When the yttrium scandium indium nitride YSc2InN4 [Pmm2] ((001) biaxial strain, ε = +1%) is calculated with WC, the hole mass (harmonic mean over directions) is 0.353 m_e.